First-principles data

1. Lu2MgS4 (space group Fd-3m), anion: S: r2SCAN energy of hydrolysis to H2S -0.62 eV per H₂O